Within binary-encounter-Bethe (BEB) theory on G0W0 levels//ωB97X-D3(BJ), gaseous BCl3(NCMe) (name: (acetonitrile)trichloroboron) (remark: not checked against measurements) is found to have a total electron-impact ionization cross section at 12 eV of 0.767 Å², a total electron-impact ionization cross section at 15 eV of 3.14 Å², a total electron-impact ionization cross section at 20 eV of 7.39 Å², a total electron-impact ionization cross section at 30 eV of 13.5 Å², a total electron-impact ionization cross section at 50 eV of 18.3 Å² and a total electron-impact ionization cross section at 70 eV of 19.1 Å².
Within DFT-PBEsol, Lu-doped wurtzite GaN with Lu on 33.3% of cation sites ((0001)-oriented film at +3% epitaxial strain, biaxial, one Ga32Lu16N48 special quasirandom structure, uniform switching through the hexagonal layered (h-BN-type) phase) (remark: the same calculation in r2SCAN+rVV10 missed its lab check; real films switch at far lower fields) is found to have an intrinsic coercive field from the path's steepest slope (forward) of 17.9 MV/cm and an intrinsic coercive field from the path's steepest slope (backward) of 17.9 MV/cm.
Within rev-vdW-DF2//r2SCAN+rVV10, the etch step CF3(g) → CF3 (on the site's neighbour Si), with none of the surface's bonds parted (the first reaction of CF3• near the Si-Si back bond of (*Si)2(*SiF)SiF) on fluorine-passivated Si(100)-2×1 surface with one fluorine atom on each dimer atom (cell area 1.18 nm²) (remark: not checked against measurements) is found to have an adsorption energy before reaction (negative if bound) of -0.20 eV and a reaction energy (from the separated reactants to the product) of -0.28 eV.
Within DFT-r2SCAN, a defect pair of zirconium incorporated on the aluminum sublattice and zirconium incorporated on the aluminum sublattice in alpha-aluminum(III) oxide in R-3c, No. 167 (charge -2, atom: Al with 6 O at 1.72 to 2.07 Å, 3.3 Å from the defect) is found to have a Bader charge of Al (ground state) of 2.50 e and a change in the Bader charge of Al (from the perfect crystal) of -0.01 e.
the reaction Sc(Me-amd)3* → Sc(Me-amd)2* + Me-amd* on Al/Sc-terminated Al3Sc(111) precovered with 6.9 H per nm² (2.03 nm² cell, Me-amd: N,N'-dimethylacetamidinate) was studied in RPBE//rev-vdW-DF2 (remark: the layer rearranges into a higher form than its reference, and a lower one may exist; the search may have missed a lower arrangement of the layer; the reactant is unbound in this method, so this means little), where its activation barrier from the adsorbed reactant equals 0.02 eV.
Pt(CH3)3Cp adsorbed on Si-terminated PtSi(011) (axes b < a < c) precovered with 3.8 N(CH3)2 per nm² (supercell area of 1.58 nm²) was studied in RPBE//rev-vdW-DF2 (remark: the same calculation in rev-vdW-DF2 missed its lab check on clean surfaces; it binds differently on the clean surface), where its change in adsorption energy from the clean surface (positive if weaker) equals 0.26 eV.
the CH3CCH3* → CH3CCH2* + H* step on a η2-CuAl(001) slab with Al/Cu termination, Miller indices referred to axes b < c < a was studied in RPBE//rev-vdW-DF2, where its activation barrier from the adsorbed reactant equals 1.10 eV.
Within rev-vdW-DF2//r2SCAN+rVV10, the reaction H* + H* → H2(g) (recombinative desorption) at two bonded surface atoms (Ga-H and Bi-H) on otherwise adsorbate-free GaAs(110) surface (1.35 nm² supercell) (remark: r2SCAN+rVV10 missed its lab check on barriers) is found to have an activation barrier of 0.62 eV and a reverse barrier (from the adsorbed products) of 1.26 eV.
Technetium incorporated on the hafnium sublattice in baddeleyite-type hafnium(IV) oxide (charge 0, spin 3/2, about C1 symmetry, nucleus: Tc with 6 O at 1.93 to 2.16 Å, part of the defect and with the most spin) was studied in PBEsol on HSE06 geometries (remark: transition-metal guests' couplings missed their lab check; the orbital term is left out, and may be large), where its isotropic ⁹⁹Tc hyperfine coupling a equals -227 MHz and its axial ⁹⁹Tc hyperfine coupling b (A∥ = a + 2b) equals 9.13 MHz.
An O atom (neighbours In at 2.10 Å (which has 6 O), In at 2.15 Å (5 O), In at 2.15 Å (6 O), In at 2.34 Å (6 O)) in a-In-Zn-O (cation ratio In:Zn = 5:1) (defect-free, melt-quenched sample 4, broadened by 1 eV, energy scale aligned to the experimental peak of ZnO) was studied in r2SCAN with a full core hole (remark: such values missed their lab check; a learned potential made the glass), where its onset of the O K-edge absorption (where the cross-section reaches 0.25 Mb) equals 531.85 eV, its centroid of the O K-edge absorption (over 528 to 548 eV) equals 538.17 eV, its peak energy of the O K-edge absorption (1st of 3 peaks) equals 534.2 eV, its peak energy of the O K-edge absorption (2nd of 3 peaks) equals 538.5 eV and its peak energy of the O K-edge absorption (3rd of 3 peaks) equals 540.3 eV.
Within RPBE//r2SCAN+rVV10, the reaction N2H4 → NH2* + NH2* (dissociative adsorption) on Re(0001) clean surface (1.05 nm² supercell) (remark: r2SCAN+rVV10 missed its lab check on barriers) is found to have an activation barrier (from the adsorbed state) of 0.28 eV, a transition-state energy (relative to the separated reactants) of -0.41 eV and a reverse barrier of 2.06 eV.
gaseous Ti(NCO)4 (name: tetrakis(isocyanato)titanium) was studied in G0W0@ωB97X-D3(BJ)//ωB97X-D3(BJ) (remark: not checked against measurements), where its binding energy of occupied level 7 (counted from the highest, with levels of like energy grouped) equals 18.1 eV, its binding energy of occupied level 8 (counted from the highest, with levels of like energy grouped) equals 18.3 eV, its binding energy of occupied level 9 (counted from the highest, with levels of like energy grouped) equals 28.9 eV and its binding energy of occupied level 10 (counted from the highest, with levels of like energy grouped) equals 34.4 eV.
Within LC-ωPBE-D3(BJ)/SMD//B3LYP-D4, the breaking of the Ge-O bond in a cluster model of SiGe, GeH(SiH3)2-OH, on reaction with HF in the aqueous phase (associative pathway, 3 additional explicit waters, etchant concentration 1 mol/L) (remark: this method missed its lab check; the change with temperature is unreliable) is found to have a log10 of the Eyring rate per bond in s⁻¹ (80 °C, 1 mol/L of etchant) of 2.3.
Cleavage along the (100) plane of tetragonal TiAl3 (titanium trialuminide) in I4/mmm, No. 139 (D0₂₂ structure, separation between atomic planes 1.91 Å apart, both new surfaces Ti+Al-terminated) was studied in DFT-r2SCAN (remark: r2SCAN probably overstates the clean faces' magnetism), where its traction (at a rigid opening of 0.15 Å) equals 11.4 GPa, its traction (at a rigid opening of 0.3 Å) equals 19.1 GPa, its traction (at a rigid opening of 0.45 Å) equals 23.5 GPa, its traction (at a rigid opening of 0.6 Å) equals 25.5 GPa, its traction (at a rigid opening of 0.67 Å) equals 25.7 GPa and its traction (at a rigid opening of 0.8 Å) equals 25.2 GPa.
The (111) surface of cubic PbSe (lead monoselenide) in Fm-3m, No. 225 (17.8 Å slab model cleaved along a stepped path, 4.37 Å by 7.57 Å cell, Se atom 1.32 Å deeper than the atom nearest the vacuum) was studied in DFT-r2SCAN (remark: may depend on the slab's thickness), where its Bader charge equals -0.88 e and its shortest Se-Pb distance equals 2.874 Å.
Within r2SCAN+rVV10, a loss peak (mostly the bend of OH bonded to Si) in the infrared difference spectrum (after less before, reacting groups only, field normal to the surface, 20 cm-1 line width) of the step (O)2Hf(NEtMe)2* + H2O → (O)2Hf(NEtMe)(OH)* + HNEtMe (earlier: Hf(NEtMe)4 binds at O-H and loses NEtMe as HNEtMe, then the grafted group loses NEtMe as HNEtMe to another O-H) on amorphous SiO2 with 4.1 OH per nm² (1.5 nm² cell) (remark: not checked against measurements; one small patch, and a learned potential made the glass; the product may have lower forms) is found to have an infrared intensity lost (per cell, as that of one line of the same height) of 13 km/mol.
Within B3LYP-D4/C-PCM, the aqueous Ge(OH)-OGeOH + H2O2 reaction (Ge–O cleaved, etchant O–O bond preserved, GeO cluster model) (associative pathway, 3 additional explicit waters, etchant concentration 1 mol/L) (remark: this method missed its lab check) is found to have a Gibbs energy rise at 25 °C (between the two points that set ωB97M-V's barrier) of 35.7 kJ/mol.
Within optB88-vdW on rev-vdW-DF2 geometries, an ordered monolayer of the thiol C11H22S (R-SH → RS* + ½ H2, R = undec-10-enyl) on bare Cu(100) surface (remark: not checked against measurements; without the metal adatoms that real thiolates bind; a small difference, which magnifies errors) is found to have a reaction energy per added molecule (on going from 3.94 to 4.51 per nm², negative if favourable) of -2.4 eV and a reaction energy per added molecule (on going from 4.51 to 5.26 per nm², negative if favourable) of -2.6 eV.
Within HSE06 on r2SCAN+rVV10 geometries, Sr- and Ta-codoped o-ZrO2 (Pca2₁), Sr at 6.25% and Ta at 12.5% of the cation sublattice (fully relaxed, one Zr26Ta4Sr2O64 SQS, uniform shift-across (SA) switching path through Pbcm, O passing through the cation planes) is found to have a calculated band gap (at the transition state) of 4.72 eV.
The band of the C-H stretch of CH3 bonded to C (the highest in wavenumber of 3 such; 2 modes per cell) at the reacting site after the step Cu(acac)2 → Cu(acac)* + acac* on clean Ru(0001) surface (1.0 nm² surface cell) was studied in r2SCAN+rVV10 (remark: such values missed their lab check in r2SCAN+rVV10; the product may have lower forms), where its harmonic wavenumber (intensity-weighted mean) equals 2990 cm-1, its anharmonic wavenumber (Morse estimate) equals 2811 cm-1 and its harmonic wavenumber with D in place of H equals 2179 cm-1.
The etch step (*N)2SiF2 + HCl(g) → (*N)SiClF2 + *NH (HCl breaking the Si-N back bond; once the site has reacted with 1 HF) on β-Si3N4(10-10) with surface group densities of 4.5 nm⁻² for NH2 and 4.5 nm⁻² for NH (cell area 1.32 nm²) was studied in HSE06-D3(BJ)//r2SCAN+rVV10 (remark: not checked against measurements), where its reaction energy (from the separated reactants to the product) equals -0.51 eV.
Within LAK on r2SCAN geometries, a Zn atom (with a share of the trapped electrons; neighbours O at 1.90, 2.02 and 2.09 Å; nearest metal Ga at 2.46 Å; 1.81 Å from the defect) at an O vacancy with one H 2.1 Å away (charge -1; as H on metal; the missing O was bonded to 1 Ga and 3 Zn; the metals nearest to the vacant site are Ga at 1.5 Å, Zn at 1.7 Å, Zn at 1.8 Å, Zn at 2.0 Å and Zn at 3.3 Å) in amorphous phase of In-Ga-Zn-O with 1:1:2 cation stoichiometry (remark: such values missed their lab check; a learned potential made the glass; it may ionize in a larger cell; metals trap two of the electrons, and in HSE06 such forms are almost never as stable as charge +1; the sign means little, as η is near 1) is found to have a quadrupole coupling C_Q of ⁶⁷Zn of -21.3 MHz and a field-gradient asymmetry η of 0.94.
AlAs:Si (F-43m, [Si] = 1.4×10²¹ cm⁻³, 6.25% of the Al sublattice) (periodic dopants in the neutral charge state, lattice vectors of the r2SCAN-relaxed undoped host, spin-orbit effects omitted) was studied in TASK on r2SCAN geometries (remark: the same calculation in HSE06 missed its lab check), where its optical effective mass of the electrons equals 0.482 m_e and its unscreened plasma energy equals 1.98 eV.
Within optB88-vdW on rev-vdW-DF2 geometries, an ordered monolayer of the aminosilane C11H19NSi (O-H* + R-SiMe2(NMe2) → O-SiMe2R* + HNMe2, R = benzyl) on 4H-SiC(0001), with one OH on each top Si atom (packing density 3.05 molecules/nm², 2 per supercell) (remark: this kind of calculation missed its lab check; on the hexagonally stacked one of this polytype's two terraces; such changes were mostly too negative; the uncoated slab has two close forms, which differ in work function) is found to have a change in work function on coating (the step in the vacuum level, with no band bending) of -0.18 eV.